| Compound | Symmetry | System | Theory | Remark | Result |
|---|---|---|---|---|---|
| amorphous multicomponent oxide with In, Ga and Zn cations in a mole ratio of 2:1:2 | - | O atom (bonded to 2 In, 1 Ga and 1 Zn at 1.88 to 2.32 Å), sample 3, generated by quenching, no defect introduced | LAK on r²SCAN geometries | such values missed their lab check; a learned potential made the glass | ¹⁷O quadrupole coupling C_Q (eQV_zz/h) 3.00 MHz |
| intermediate of the gas-phase ligand exchange Sc(N(CH3)2)3 + AlH3 → ScH(N(CH3)2)2 + AlH2(N(CH3)2) | - | singlet, both breaking and forming bonds present | ωB97X-D3(BJ) | - | d(Al–N) for the bond formed by the reaction 1.93 Å; MBO of the Al–N bond that forms in the reaction 0.65 |
| the gas-phase dissociation HfEt(NMe2)⁺ (rearranged) → HfEt + NMe2⁺ | - | - | ωB97M-V//ωB97X-D3(BJ) | not checked against measurements; a ground state's spin is unsure; the ion is taken intact, though it has a lower isomer | ΔE of dissociation at 0 K 6.84 eV |
| CH3I adsorbed on the Si-terminated (112) surface of tetragonal WSi2 | - | - | rev-vdW-DF2 | - | minimum bond length from adsorbed-species iodine to surface silicon 2.97 Å; longest C-H bond length in the adsorbate 1.10 Å; C-I bond length of the adsorbed species 2.16 Å |
| isolated aluminum adatom at an A step on Al(111) | - | - | transition-state theory on PBEsol with r²SCAN+rVV10's prefactor | the same calculation in r2SCAN+rVV10 missed its lab check on barriers | k_hop,down per path (T = 25 °C) 84000 s⁻¹; k_hop,down per path (T = 100 °C) 3e+06 s⁻¹; k_hop,down per path (T = 250 °C) 1.8e+08 s⁻¹; k_hop,down per path (T = 400 °C) 1.7e+09 s⁻¹ |
| amorphous In-Ga-Zn oxide (In:Ga:Zn = 1:1:4) | - | Zn atom (bonded to 4 O at 1.91 to 2.04 Å) (the higher in coupling of 2 such), defect-free, quenched sample 3 | LAK on r²SCAN geometries | such values missed their lab check; a learned potential made the glass | electric quadrupole interaction constant C_Q(⁶⁷Zn) 19.9 MHz |
| amorphous In-Ga-Zn oxide (In:Ga:Zn = 1:1:2) | - | H atom (neighbours Zn at 1.67 Å (which has 4 O), In at 1.90 Å (5 O); nearest O at 2.37 and 2.50 Å) at interstitial H (charge -1; as H on metal; nearest metals Zn at 1.7 Å, In at 1.9 Å, Zn at 2.3 Å, Zn at 2.9 Å and Ga at 3.1 Å) | DFT-r2SCAN | such values missed their lab check, which had only other elements; a learned potential made the glass; usually not the lowest form at this charge; includes a lasting rearrangement of the glass | C_Q (e²qQ/h) of ²H 0.079 MHz; asymmetry parameter η of the electric field gradient tensor 0.12 |
| amorphous In-Ga mixed oxide with a molar In-to-Ga ratio of 1:2 | - | Ga atom (neighbours O at 1.81, 1.83, 1.89 and 1.89 Å; nearest metal Ga at 2.99 Å; 4.85 Å from the defect) at an O vacancy holding one H (charge 0; as H on metal; the missing O was bonded to 2 Ga; nearest metals Ga at 1.6 Å, Ga at 1.9 Å, Ga at 2.6 Å, In at 3.2 Å and Ga at 3.5 Å) | HSE06 on r²SCAN geometries | not checked against measurements; a learned potential made the glass; it may ionize in a larger cell; this method's Ga and In couplings were 30 to 70% too small in two measured radicals; the isotropic part lacks core polarization; this form is never the stable one in HSE06 | isotropic ⁶⁹Ga hyperfine interaction A_iso 72.2 MHz; smallest-magnitude principal value of the ⁶⁹Ga hyperfine tensor 69.9 MHz; intermediate-magnitude ⁶⁹Ga A-tensor principal component 70.1 MHz; principal ⁶⁹Ga HFCC (largest in magnitude) 76.6 MHz |
| *SiCl2I → *SiCl2 + *I on the Co/Si-terminated CoSi(100) facet | - | - | rev-vdW-DF2 | not checked against measurements | ΔE_rxn (species adsorbed separately) 0.06 eV |
| *CHC → *C2 + *H on the N/Ti-terminated TiN(100) facet | - | - | rev-vdW-DF2 | this method missed its lab check | ETS − EIS, with the adsorbed reactant as initial state 2.08 eV |
| electron-attachment-induced fragmentation of vapor-phase SeO2F2 into SeOF2⁻ and neutral O | - | - | PBE0-D3(BJ)//ωB97X-D3(BJ) | not checked against measurements | thermodynamic threshold energy at 0 K 0.06 eV |
| Si3Ge (P-4m2) containing 1.5×10²¹ Bi atoms/cm³ in place of 4.17% of the Si atoms | - | ordered alloy, periodic array of neutral dopants, site beside 2 Si and 2 Ge, at the undoped r2SCAN lattice, site symmetry mm2, no spin-orbit coupling | DFT-r2SCAN | not checked against measurements; another form is close in energy, and other methods may prefer it | ΔE_VBM (doped minus undoped, host cores aligned) -0.052 eV; retained spectral weight at the valence band maximum (VBM) 95 %; Bi character of the VBM 6.2 %; conduction-band shift ΔEc relative to the undoped crystal, aligned at the host cores -0.060 eV; unfolded spectral weight of the conduction band minimum 93 %; bismuth character of the conduction band edge 2.4 % |
| a Si dangling bond (backed by two N and one O) with added O near the interface of SiO2 on Si3N4 | - | 0.7 Å into the amorphous Si3N4 from interface 2 | HISS | one site in one model; shallow levels aren't counted; a lower structure may be missing; the passivant also bonds to other atoms; probably a metastable form | thermodynamically stable charge state for EF at the a-Si3N4 CBM -1 e |
| amorphous In-Ga mixed oxide with a molar In-to-Ga ratio of 1:5 | - | O atom (bonded to 3 Ga at 1.90 to 1.97 Å), sample 1, generated by quenching, no defect introduced | r²SCAN with semicore states | such values missed their lab check; a learned potential made the glass | ¹⁷O quadrupole coupling C_Q (eQV_zz/h) 6.01 MHz |
| fluorosilicate glass (SiOF) with 7% F (modelled as Si36F8O68) | - | reaction Si-F + NH3 → Si-NH2 + HF of one molecule with one Si-F bond, at one 1.58 Å bond picked for a low transition state, with the attacked Si bonded to F at 1.58, O at 1.60, O at 1.61 and O at 1.62 Å, and the leaving F to Si at 1.58 Å, the 1st of 2 such, in the product | r²SCAN+rVV10 | the glass is a bond-switching model | Si···N separation of the attacked centre and the guest molecule's N 1.69 Å |
| amorphous Ga-Zn oxide (Ga:Zn = 5:1) | - | Ga atom (with a share of the trapped electrons; neighbours O at 1.95, 1.97, 1.99 and 2.17 Å; nearest metal Ga at 2.48 Å; 2.61 Å from the defect) at interstitial H (charge -1; as a hydroxyl; nearest metals Ga at 2.3 Å, Zn at 2.4 Å, Ga at 2.5 Å, Ga at 2.6 Å and Ga at 2.7 Å) | DFT-r2SCAN | a learned potential made the glass; metals trap two of the electrons, and in HSE06 such forms are almost never as stable as charge +1; includes a lasting rearrangement of the glass | increase in s-electron count within the atomic sphere relative to the same atom without the defect 0.06 |
| the gas-phase reaction Mo(iPr-amd)3 + H2 → MoH(iPr-amd)2 + HiPr-amd | - | iPr-amd: N,N'-diisopropylacetamidinato | transition-state theory on ωB97M-V//PBE0-D3(BJ) | not checked against measurements; the saddle lies below the separated products; oxidative addition wasn't searched | log10(k′/s⁻¹), with k′ the pseudo-first-order rate constant at 100 Pa co-reactant and 200 °C -8.0; log10(k′/s⁻¹), with k′ the pseudo-first-order rate constant at 100 Pa co-reactant and 300 °C -6.0; log10(k′/s⁻¹), with k′ the pseudo-first-order rate constant at 100 Pa co-reactant and 400 °C -4.5 |
| the gas-phase ion-pair formation e⁻ + MnS2 → MnS⁺ + S⁻ + e⁻ | - | - | r²SCAN-D4//ωB97X-D3(BJ) | not checked against measurements | thermodynamic threshold energy at 0 K 9.23 eV |
| gaseous RhCp(CO)(SMe2) | - | - | PBE0-D3(BJ) | - | molecular dipole 2.86 D; HOMO energy, E_HOMO -5.13 eV; calculated HOMO-LUMO energy gap 4.48 eV; zero-point correction 447.4 kJ mol⁻¹; S°_298 468 J/(mol K); harmonic wavenumber of the strongest infrared band 2038 1/cm |
| amorphous HfO2 surface with an OH density of 6.7 nm⁻² | - | reaction MoCl5 → MoCl4* + Cl* at a full inhibitor layer of bis(dimethylamino)dimethylsilane (bound by SiMe2(NMe2)2 + H* → SiC4H12N* + C2H7N; 1.7 per nm²), supercell area of 1.19 nm² | HSE06-D3(BJ)//r²SCAN+rVV10 | not checked against measurements; a higher saddle may lie on the way; an unconfirmed saddle; its electronic state is in doubt; one patch of a glass that a learned potential made | activation barrier relative to the adsorbed state 0.32 eV |
| the gas-phase dissociation Ru(O)H⁺ → RuH⁺ + O | - | - | ωB97M-V//ωB97X-D3(BJ) | not checked against measurements; a ground state's spin is unsure | ΔE of dissociation at 0 K 3.91 eV |
| reactant complex of the gas-phase reaction Si(CH3)3(NHSi(CH3)3) + B(OH)(OSiH3)2 → Si(CH3)3(OB(OSiH3)2) + Si(CH3)3(NH2) | - | singlet; second reactant: a molecular model of boron's hydroxyl; surface modeled: silica | ωB97M-V//ωB97X-D3(BJ) | not checked against measurements | 298 K enthalpy referenced to the isolated reactants -35.2 kJ mol⁻¹ |
| interstitial O at the coincidence interface of Si-terminated CoSi2(111) with N-terminated wurtzite AlN(000-1) | - | areal solute density 1/1.10 nm⁻², commensurate 9:13 surface cells, θ = 13.9°, ε(AlN) = 0.7%, 0.7% | DFT-PBEsol | not checked against measurements; an idealized interface, with no sites tried inside the AlN; a lower, rearranged form isn't counted | minimum segregation energy over all sites, referenced to an interstitial site in bulk CoSi2 (negative = attractive) -1.77 eV |
| AlN (wurtzite), Er content 8.33% of cation sites | - | stress-free, one Al44Er4N48 SQS, homogeneous ferroelectric reversal along the path through the layered-hexagonal nonpolar reference | HSE06 on r²SCAN+rVV10 geometries | 4f levels left out | calculated energy band gap (at the transition state) 4.10 eV |
| the reaction Ni(CH2CHCH)* → Ni* + CH2CHCH* on Al/Ni-terminated NiAl(110) | - | - | r²SCAN+rVV10//rev-vdW-DF2 | this method puts whole depositions too far uphill | ΔE_rxn (species adsorbed separately) 0.56 eV |
| zinc-blende boron nitride | - | B on the N site, most stable geometry for each charge state | DD-r²SCAN | not checked against measurements | relaxation volume (charge state -1, electron reservoir at the VBM) 4.9 Å^3; charge-state -1 relaxation volume, Fermi level pinned to the conduction band edge 4.3 Å^3; gradient of formation energy against tensile biaxial strain, (001) plane, charge -1, p-type limit (EF at VBM) -196 meV/%; rate of change of the formation energy with uniaxial-stress tensile strain along [110], q = -1, Fermi energy at the valence band edge, lowest value over orientations -123 meV/%; maximum strain derivative of the defect formation energy over orientations, uniaxial tension along [110], charge state -1, Fermi level at the VBM -75 meV/% |
| initially bare (10-10)-oriented GaN after a surface uptake of 6.1 × 10¹⁴ HCl/cm² | - | cell area 0.99 nm² | HSE06//r²SCAN+rVV10 | - | valence-band maximum (VBM) of the upper half-slab on the absolute vacuum scale -7.68 eV; CBM of the slab's upper half vs. vacuum -3.87 eV |
| RuSi | Pm-3m | free-standing 0.55 nm diameter [110] nanowire, 8 atoms per repeat, as Ru4Si4, 300 K, current along the wire | RPBE on rescaled r²SCAN geometries | not checked against measurements | Sharvin conductance 2.74 G₀; conductance per unit cross-section in the ballistic limit 0.864 ×10¹⁵ S/m²; ratio of ballistic conductance per cross-sectional area to that of the bulk 1.96; relative conductivity σ/σ_bulk (constant-τ approximation, same τ for both) 0.824; majority-spin fraction of the ballistic conductance 48 % |
| amorphous multicomponent oxide with In, Ga and Zn cations in a mole ratio of 5:1:6 | - | In atom (bonded to 5 O; 3.98 Å from the defect) at an O vacancy (charge +2; the missing O was bonded to 4 In; nearest metals In at 1.7 Å, In at 2.1 Å, In at 2.3 Å, In at 2.5 Å and Zn at 3.2 Å) | DFT-r2SCAN | such values missed their lab check, which had only other elements; a learned potential made the glass; includes a lasting rearrangement of the glass | QCC C_Q for In-115 -228 MHz; asymmetry parameter η of the electric field gradient tensor 0.80 |
| reaction Ru(EtCp)(dmpd)* → Ru(dmpd)* + (EtCp)* on Ru(0001) precovered with 10.1 H per nm² | - | 1.59 nm² cell, dmpd: 2,4-dimethylpentadienyl | r²SCAN+rVV10//rev-vdW-DF2 | the same calculation in rev-vdW-DF2 missed its lab check on clean surfaces' barriers; the layer rearranges into a higher form than its reference, and a lower one may exist; the search may have missed a lower arrangement of the layer; any barrier to entering the layer is left out; DFT didn't follow the whole path; the saddle is mainly another motion than the bond's breaking | saddle-point energy with respect to the gaseous reactant -0.05 eV |
| amorphous SiO2 with 4.1 OH per nm² | - | reaction C3H9Si* + H2O → C3H10OSi + H* at a full inhibitor layer of (dimethylamino)trimethylsilane (bound by SiMe3(NMe2) + H* → SiC3H9* + C2H7N; 2.8 per nm²), 1.45 nm² cell, gas at 10 Pa | transition-state theory on r²SCAN+rVV10 | this method missed its lab check on layers' densities and losses; one patch of a glass that a learned potential made; the loss may only thin the layer; the slab has a lower form | log10 of the site-normalised net rate (s⁻¹) at 150 °C, parallel reactions not considered -13.4; log10 of the site-normalised net rate (s⁻¹) at 250 °C, parallel reactions not considered -10.7; log10 of the site-normalised net rate (s⁻¹) at 350 °C, parallel reactions not considered -8.9; log10 of the site-normalised net rate (s⁻¹) at 450 °C, parallel reactions not considered -7.5 |
| cobalt disilicide | Fm-3m, No. 225 | free-standing (111) slab, 3.07 nm thick,, 30-atomic-layer slab, Si-terminated on both sides, unrelaxed spacing of 0.77 Å to the subsurface Co layer, ordered N adlayer (8.2 atoms/nm²) on the top surface, T = 300 K, transport along [10-1], projected onto atomic spheres | DFT-r2SCAN | the adsorbed layer is unstable against desorbing as molecules | layer-resolved ballistic conductance fraction (layer 6 from the top, Si plane) 1.0 %; layer-resolved ballistic conductance fraction (layer 7 from the top, Si plane) 1.0 %; layer-resolved ballistic conductance fraction (layer 8 from the top, Co plane) 7.4 %; layer-resolved ballistic conductance fraction (layer 9 from the top, Si plane) 1.0 %; layer-resolved ballistic conductance fraction (layer 10 from the top, Si plane) 1.0 %; layer-resolved ballistic conductance fraction (layer 11 from the top, Co plane) 7.3 % |